compound & system & method & remark & isotropic ¹³C hyperfine coupling constant [MHz] & ¹³C anisotropic hyperfine parameter b (A∥ = a + 2b) [MHz] & integrated spin magnetization in the atom's Voronoi volume [electrons] \\
\hline
3C-silicon carbide & defect pair of a B-for-C substitution and a B-for-C substitution, 3C polytype, charge +1, spin 1/2, about Cs symmetry, nucleus: C with 4 Si at 1.89 to 1.90 Å, 2.97 Å from the atom with the most spin & PBEsol on HSE06 geometries & probably depends on the cell's size & 12.7 & 8.50 & 0.082 \\